Simulation summary

| compound | space group | case | method | remark | enthalpy of formation [eV per atom] |
|---|---|---|---|---|---|
| Mg₄Pd₂Y₃ | C2/m | - | DFT-r2SCAN | - | -0.45 |
| Zn2HfSe4 | I-42m | - | MS1 | - | -0.80 |
| V₂Sc | P6/mmm | - | DFT-r2SCAN | - | 0.27 |
| PdIrHf | Cmcm | - | SevenNet-0 (machine-learned potential) | doubtful: it relaxed to a cell whose proportions differ from the given one's by over 8% | -0.86 |
| Mg₂Hg₄SeTe₅ | Cm | - | DFT-r2SCAN | - | -0.50 |
| ordered GeSe₀.₅Te₀.₅ | Cm | - | DFT (LDA) | doubtful: it includes the strain energy of another functional's geometry | -0.07 |
| RhBaO₆Br | P312 | - | DFT-PBEsol | doubtful: two programs disagree under PBEsol | -0.99 |
| Cu₃Mn₂Ge | P6₃/mmc | - | SevenNet-0 (machine-learned potential) | not the ground state | 0.06 |
| VCo2Sn | Fm-3m | - | PET-OMat-S (machine-learned potential) | - | -0.08 |
| Al₅Cu₃ | C2/m | - | DFT-r2SCAN | - | -0.11 |
| ordered Pb₂HgS₂.₅Se₀.₅ | P3m1 | - | PET-OMat-S (machine-learned potential) | - | -0.31 |
| LiAlPb2O6 | R3 | - | DFT-r2SCAN | - | -1.78 |
| ordered Zn₀.₅Hg₀.₅AsP | C2 | ordered C2 structure with 83% unlike-atom pairs | SCAN+rVV10 | doubtful: it includes the strain energy of another functional's geometry | 0.00 |
| CaY3Al8 | R3m | - | DFT-HSE06 | doubtful: it includes the strain energy of another functional's geometry | -0.53 |
| W₅V₂ | C2/m | - | DFT-r2SCAN | - | -0.09 |
| Ge₂SnSe₂Te₂ | C2/m | - | DFT (LDA) | doubtful: it includes the strain energy of another functional's geometry | -0.04 |
| MoDyO₄ | I4₁/amd | - | DFT-r2SCAN | doubtful: it includes the strain energy of another functional's geometry | -2.78 |
| MoSn2S4Se2 | P-3m1 | - | DFT (LDA) | doubtful: it includes the strain energy of another functional's geometry | -0.43 |
| ordered Ta₀.₈Nb₀.₂C | I4/m | - | SevenNet-l3i5 (machine-learned potential) | - | -0.61 |
| ZrPt₈ | I4/mmm | - | SevenNet-l3i5 (machine-learned potential) | - | -0.51 |
| Bi₂TiBa | Cmcm | - | DFT-HSE06 | doubtful: it includes the strain energy of another functional's geometry | -0.53 |
| Mg2RuAl | P63/mmc | - | PET-OMAD-S (machine-learned potential) | - | -0.19 |
| PbCuDy | F4̄3m | - | DFT-PBEsol | - | -0.39 |
| Mn₄WCr₃Mo₄Si₄ | P4̄3m | - | DFT-r2SCAN | - | 0.03 |